Computed values

crystal, symmetry, case, theory, remark, result, measured
Mg3HfZr2Ni3, "Amm2, orthorhombic", -, PBEsol, -, formation energy per atom -0.18 eV atom⁻¹, -
delafossite PdCoO2, -, "palladium-site calcium (Ca_Pd), sublattice concentration 1/7", HSE06, -, substitution energy E_sub -2.49 eV, -
Ca2ScAg3, "P4/mmm, tetragonal", "silver-site cadmium (Cd_Ag) (14-fold site), sublattice concentration 1/12", r²SCAN, -, substitution energy E_sub -0.03 eV, -
Hf2MnB2, "P4/mbm, tetragonal", -, SevenNet-l3i5 (machine-learned potential), -, G_VRH 100.5 GPa; aggregate Young's modulus Y (VRH) 259.6 GPa; elastic stiffness constant C11 309.9 GPa; elastic stiffness constant C12 189.9 GPa; elastic stiffness constant C13 144.6 GPa; elastic stiffness constant C33 289.8 GPa, -
CdSe, "Fm-3m, cubic", -, vdW-DF3-opt2, -, calculated HOMO-LUMO energy gap ΔEHL 0.000 eV, -
Fe, "R-3m, rhombohedral", "(0001)-oriented surface, 7.7 Å slab", HSE06, doubtful, work function 4.94 eV, Fe (Im-3m): work function 4.67 eV
Pd3S, "Cmcm, orthorhombic", -, optPBE-vdW, -, DOS within ~0.4 eV of EF 0.606 states/eV per atom, -
TiPtSi2, "Pmn21, orthorhombic", "(100)-oriented surface, 6.0 Å slab", r²SCAN, -, work function 4.59 eV, -
MgCN2, R-3m, "(10-10) surface, 5.6 Å film", HSE06, "doubtful: the cells may differ in a second way, such as a distortion that only some of them made, so their differences needn't come from the stated change", ionization energy 5.94 eV, -
ScPt3Al2, "P63/mmc, hexagonal", "(10-10)-oriented surface, 7.4 Å slab", PBEsol, -, work function 4.57 eV, -
MgTiCu4, "P4/mmm, tetragonal", "neutral vacant titanium site (Va_Ti), 24-site supercell", PBEsol, doubtful, total spin moment ms of the cell 0.732 Bohr magnetons, -
TiSnS4, "Imma, orthorhombic", "(110)-oriented surface, 10.0 Å slab", HSE06, -, calculated minimum direct band gap 1.733 eV, -
InGa5P3As3, "Pmm2, orthorhombic", "arsenic-site silicon (Si_As) (site 1 of 2), sublattice concentration 1/6", r²SCAN, -, substitution energy E_sub 1.69 eV, -
InBi, P4/nmm, "As substituting for Bi, 1 in 16", LDA, -, DOS within ~0.4 eV of EF 0.353 states/eV per atom, -
CuGaOS, "P21/c, monoclinic", "(001)-oriented surface, 5.9 Å slab", HLE16, -, electron affinity (EA) 4.45 eV, -
BaHOBr, Pnma, "(010) surface, 8.6 Å film", PBEsol+D3, -, calculated VBM–CBM gap 4.16 eV, -
La2MnIr3Si4, P-4m2, -, HSE06, -, DOS within ~0.4 eV of EF 0.459 states/eV per atom; degree of spin polarisation around EF 2.35 %; largest local magnetic moment (spin contribution) 4.015 Bohr magnetons, -
Pt2Pd7, "P-31m, trigonal", "(11-20)-oriented surface, 9.5 Å slab", r²SCAN, -, E_surf 1.77 J/m², -
LaY2Pd9, "P4/mmm, tetragonal", "palladium-site nickel (Ni_Pd) (site 2 of 4), sublattice concentration 1/18", MACE-MPA-0 (machine-learned potential), -, substitution energy E_sub 0.97 eV, -
Ta5Mo4, "P-3m1, trigonal", "molybdenum-site manganese (Mn_Mo) (next to 8 Ta), sublattice concentration 1/16", r²SCAN, -, DOS within ~0.4 eV of EF 0.755 states/eV per atom, -
In4Al3P5Sb2, "Cm, monoclinic", "neutral vacant aluminum site (Va_Al) (site 3 of 3), 42-atom host supercell, chemical potentials taken from the elemental phases", SevenNet-l3i5 (machine-learned potential), -, E_f 2.42 eV, -
In2TeS, "R3m, rhombohedral", -, rVV10, -, bulk modulus 27 GPa, -
MgGa2GeN4, "I-42m, tetragonal", "nitrogen-site sulfur (S_N), dopant: S, 25%", HSE06, "doubtful: the cells may differ in a second way, such as a distortion that only some of them made, so their differences needn't come from the stated change", calculated width of the largest electronic gap close to EF 1.517 eV, -
CaAs2, "Pnma, orthorhombic", "(010)-oriented surface, 9.4 Å slab", mTASK, -, calculated VBM–CBM gap 1.55 eV, -